Computed values

| crystal | space group | system | theory | result |
|---|---|---|---|---|
| HfZrTa2Ge2 | I4mm, no. 107 | -0.5% uniaxial strain along [110] | r²SCAN | wavenumber of the lowest-lying optical phonon at the Brillouin zone centre (negative if imaginary) 101.1 1/cm |
| In4PN3 | Cm, no. 8 | - | GGA-PBEsol | wavenumber of the lowest-lying optical phonon at the Brillouin zone centre (negative if imaginary) 54.69 1/cm |
| MoRu3Al2 | P4/mmm, no. 123 | - | SG4 | wavenumber of the lowest-lying optical phonon at the Brillouin zone centre (negative if imaginary) 122.6 1/cm |
| LiVF6 | Fm-3m | - | r²SCAN | wavenumber of the lowest-lying optical phonon at the Brillouin zone centre (negative if imaginary) -40.37 1/cm; average high-frequency dielectric constant 2.311; static refractive index n(0) averaged over directions 1.520; double refraction (ne − no) 0.000 |